r2SCAN+D3(BJ) run on Cs3AuGe4 [Pmmn], (100) surface, 14.2 Å film (remark: doubtful: it includes the strain energy of another functional's geometry) finished: surface energy = 0.4 J/m²
PET-OMAD-S (machine-learned potential) run on rhombohedral MgPd4Sn2 (0001) surface [R-3m], 7.2 Å thin film finished: surface energy = 0.7 J/m²